| compound | case | method | remark | isotropic component of the ¹⁷⁷Hf hyperfine tensor [MHz] | ¹⁷⁷Hf anisotropic hyperfine parameter b (A∥ = a + 2b) [MHz] |
|---|---|---|---|---|---|
| monoclinic HfO2 | point defect Co_{Hf}, charge +2, spin 3/2, about C1 symmetry, nucleus: Hf with 7 O at 2.02 to 2.30 Å, 3.85 Å from the atom with the most spin | r2SCAN on HSE06 geometries | hardly checked against measurements for such a metal; a lower, rearranged state exists; the ground state is unsure; the isotropic part lacks core polarization | -9.23 | -0.38 |